Computed values

- Sc2GeO5 (C2/c, #15), conduction electrons: r2SCAN with spin–orbit coupling Seebeck coefficient at 300 K and a carrier concentration of 1e+18 cm⁻³ -535 μV/K, Seebeck coefficient at 300 K and a carrier concentration of 1e+19 cm⁻³ -343 μV/K, Seebeck coefficient at 300 K and a carrier concentration of 1e+20 cm⁻³ -188 μV/K, Seebeck coefficient at 300 K and a carrier concentration of 1e+21 cm⁻³ -94 μV/K